DFT results

Crystal & Space group & Method & Volume per atom [Å^3/atom] \\
\hline
Au$_{3}$In$_{5}$Ni$_{3}$Pd & #156 & HSE06 & 19.1 \\